Calculated properties

1. hexagonal MgBa₃Te₂S₃ (P6̄2m), temperature: 600, bands: hse06, carriers: electrons, doping: 19: strained cells' stresses (r²SCAN+rVV10) longitudinal modulus, as AMSET was given it 51 GPa
2. cubic AgSe (Pa3̄), temperature: 300, bands: hse06, carriers: holes, doping: 19: strained cells' stresses (r²SCAN) longitudinal modulus, as AMSET was given it 58 GPa
3. tetragonal AlAgGeTe₄ (I4̄), temperature: 600, bands: hse06, carriers: holes, doping: 19: strained cells' stresses (r²SCAN+rVV10) longitudinal modulus, as AMSET was given it 58 GPa
4. stibnite Sb2S3 (Pnma): strained cells' stresses (r²SCAN+rVV10) longitudinal modulus, as AMSET was given it 51 GPa
5. orthorhombic GaSbTe (Pnma), temperature: 600, bands: hse06, carriers: electrons, doping: 19: strained cells' stresses (r²SCAN+rVV10) longitudinal modulus, as AMSET was given it 33 GPa
6. monoclinic Ag₂SiTe₃ (Cc), temperature: 600, bands: hse06, carriers: electrons, doping: 19: strained cells' stresses (r²SCAN) longitudinal modulus, as AMSET was given it 61 GPa
7. monoclinic SbTe₂ (C2/m), temperature: 900, bands: hse06, carriers: electrons, doping: 19: strained cells' stresses (r²SCAN+rVV10) longitudinal modulus, as AMSET was given it 39 GPa
8. rhombohedral AlZnSbTe (R3m): strained cells' stresses (r²SCAN+rVV10) longitudinal modulus, as AMSET was given it 93 GPa
9. orthorhombic HfCuTlTe₃ (Pnma): strained cells' stresses (r²SCAN+rVV10) longitudinal modulus, as AMSET was given it 63 GPa
10. monoclinic AuCuO₂ (P2₁/c), temperature: 600, bands: hse06, carriers: holes, doping: 19: strained cells' stresses (r²SCAN+U) longitudinal modulus, as AMSET was given it 105 GPa
11. monoclinic Se₅S (C2), temperature: 600, bands: hse06, carriers: holes, doping: 19: strained cells' stresses (r²SCAN+D4) longitudinal modulus, as AMSET was given it 30 GPa
12. ThZr6Ni7In3PbBi3 (R3), temperature: 900, bands: hse06, carriers: electrons, doping: 19: strained cells' stresses (r²SCAN+rVV10) longitudinal modulus, as AMSET was given it 211 GPa
13. orthorhombic Ag₂GeTeSe₂ (Cmc2₁), temperature: 600, bands: hse06, carriers: holes, doping: 19: strained cells' stresses (r²SCAN) longitudinal modulus, as AMSET was given it 65 GPa
14. Sb2Te3 (P-3m1), temperature: 600, bands: hse06, carriers: electrons, doping: 19: strained cells' stresses (r²SCAN+rVV10) longitudinal modulus, as AMSET was given it 51 GPa
15. cubic NbAg₃Se₄ (P4̄3m), temperature: 900, bands: hse06, carriers: electrons, doping: 19: strained cells' stresses (r²SCAN+rVV10) longitudinal modulus, as AMSET was given it 38 GPa
16. cubic Co₂ZnSe₄ (Fd3̄m), temperature: 600, bands: hse06, carriers: electrons, doping: 19: strained cells' stresses (r²SCAN+rVV10) longitudinal modulus, as AMSET was given it 166 GPa
17. monoclinic AlBa₃N₃ (P2₁/c), temperature: 900, bands: hse06, carriers: holes, doping: 19: strained cells' stresses (r²SCAN) longitudinal modulus, as AMSET was given it 97 GPa
18. tetragonal MgCu₂GeTe₄ (I4̄2m), temperature: 900, bands: hse06, carriers: holes, doping: 19: strained cells' stresses (r²SCAN) longitudinal modulus, as AMSET was given it 79 GPa
19. tetragonal ZnHg₃S₄ (I4̄2m), temperature: 600, bands: hse06, carriers: electrons, doping: 19: strained cells' stresses (r²SCAN+rVV10) longitudinal modulus, as AMSET was given it 89 GPa
20. ZrPtSn (F-43m), temperature: 300, bands: hse06, carriers: holes, doping: 19: strained cells' stresses (r²SCAN) longitudinal modulus, as AMSET was given it 240 GPa
21. La6TeO12 (R-3), temperature: 900, bands: hse06, carriers: electrons, doping: 19: strained cells' stresses (r²SCAN) longitudinal modulus, as AMSET was given it 202 GPa
22. CdSb2Te4 (R-3m), temperature: 600, bands: hse06, carriers: holes, doping: 19: strained cells' stresses (r²SCAN+rVV10) longitudinal modulus, as AMSET was given it 56 GPa
23. BaAu2S2 (I41/amd), temperature: 600, bands: hse06, carriers: holes, doping: 19: strained cells' stresses (r²SCAN+rVV10) longitudinal modulus, as AMSET was given it 57 GPa
24. rhombohedral Mg₃As₂Te₂Se₄ (R3̄m), temperature: 600, bands: hse06, carriers: electrons, doping: 19: strained cells' stresses (r²SCAN+rVV10) longitudinal modulus, as AMSET was given it 79 GPa
25. orthorhombic Al₂PbTe₄ (Pccn), temperature: 600, bands: hse06, carriers: holes, doping: 19: strained cells' stresses (r²SCAN) longitudinal modulus, as AMSET was given it 28 GPa
26. rhombohedral TiCu₄Se₄ (R3m), temperature: 300, bands: hse06, carriers: electrons, doping: 19: strained cells' stresses (r²SCAN) longitudinal modulus, as AMSET was given it 89 GPa
27. rhombohedral SnInAsSe (R3m), temperature: 300, bands: hse06, carriers: electrons, doping: 19: strained cells' stresses (r²SCAN+rVV10) longitudinal modulus, as AMSET was given it 45 GPa
28. trigonal Zn₂MgP₂ (P3̄m1), temperature: 600, bands: hse06, carriers: electrons, doping: 19: strained cells' stresses (r²SCAN) longitudinal modulus, as AMSET was given it 138 GPa
29. TlIn3S3 (Pnnm), temperature: 300, bands: hse06, carriers: electrons, doping: 19: strained cells' stresses (r²SCAN+rVV10) longitudinal modulus, as AMSET was given it 64 GPa
30. Hg3Zn4Se7 (P63), temperature: 900, bands: hse06, carriers: electrons, doping: 19: strained cells' stresses (r²SCAN) longitudinal modulus, as AMSET was given it 86 GPa
31. cubic TaAg₃Te₄ (P4̄3m), temperature: 300, bands: hse06, carriers: holes, doping: 19: strained cells' stresses (r²SCAN+rVV10) longitudinal modulus, as AMSET was given it 36 GPa
32. triclinic Ga₂BiGe₄SbTe₁₂ (P1), temperature: 600, bands: hse06, carriers: holes, doping: 19: strained cells' stresses (r²SCAN+rVV10) longitudinal modulus, as AMSET was given it 47 GPa